First-principles data

| Compound | Symmetry | Theory | Result |
|---|---|---|---|
| Sc8GaC4 | I4/m | r²SCAN | formation energy -0.56 eV/atom |
| rhombohedral AuNi3As8 | #148 | r²SCAN | mean Bader basin volume (Ni) 11.8 Å³; mean Bader basin volume (Au) 19.6 Å³; mean Bader basin volume (As) 18.3 Å³ |
| cubic IrLuRa2O6 | #225 | r²SCAN | permittivity at 633 nm (ε1) 6.3; permittivity at 633 nm (ε2) 1.5 |
| YbRu2Si2 | I4/mmm | r²SCAN | field gradient Vzz (Ru) 8.05 ×10²¹ V/m²; field gradient's asymmetry (Ru) 0.02; quadrupole coupling size (Ru) 89.5 MHz; highest NQR line (Ru) 26.9 MHz; field gradient Vzz (Si) 2.35 ×10²¹ V/m²; field gradient's asymmetry (Si) 0.00 |
| monoclinic InPt2Mg8 | #12 | r²SCAN | interband ε2 (0.5 eV) 99; interband ε2 (0.75 eV) 69; interband ε2 (1 eV) 54; interband ε2 (1.25 eV) 44; interband ε2 (1.5 eV) 30; interband ε2 (2 eV) 17 |
| rhombohedral Sn4V6Y | #166 | r²SCAN | electrons per atom (filled shells, Sn 5p) 3.1; band centre from the Fermi level (filled shells, Sn 5p) -3.03 eV |
| monoclinic NiMgI4 | #10 | r2SCAN+U+rVV10 | nearest neighbours (Ni–I) 2.79 Å; nearest neighbours (Mg–I) 2.88 Å |
| EuSn3I8 | R-3m | r2SCAN+rVV10 | site moments (Eu) 6.92 μB |
| monoclinic AmK5O5 | #12 | r²SCAN | magnetic moment 0.00 μB/atom |
| orthorhombic Pd6Mg5Si | #65 | r²SCAN | unscreened plasma energy of free electrons 6.32 eV; least unscreened plasma energy over polarisations 5.62 eV; lowest plasmon 15.40 eV; plasmonic quality −ε1/ε2 at 633 nm 1.3; sunlight absorbed by an opaque piece 27 %; daylight through a 10 nm film 50 % |
| monoclinic AlCuPt | #12 | r²SCAN | formation energy -0.68 eV/atom |
| triclinic C20H40CoN4O12 | #2 | r2SCAN+rVV10 | electron density of states mass 8.3 m_e; effective density of conduction states at 300 K 6e+20 per cm³; distance to the next conduction band of its spin 0.00 eV; distance to the conduction bottom of the other spin 0.06 eV; hole mass 39 m_e; hole density of states mass 8.8 m_e |